Cr3MnGa2 (space group P4mm), Al dopant on a Ga site (next to 6 Cr, 4 Ga and 4 Mn), 1 in 8 by r²SCAN => substitution energy -0.4 eV
Pt5Pd2Zn (space group I4/mmm), Au dopant on a Pt site (next to 8 Pt and 4 Zn), 1 in 25 by optPBE-vdW => substitution energy 0.5 eV
SnTe2 (space group P6_3mc), I dopant on a Te site (site 1 of 2), 1 in 16 by HSE06 (remark: doubtful: it includes the strain energy of another functional's geometry) => substitution energy -0.7 eV
HfTiB4 (space group I-4m2), Ag dopant on a Ti site, 1 in 9 by r²SCAN (remark: doubtful) => substitution energy 6.8 eV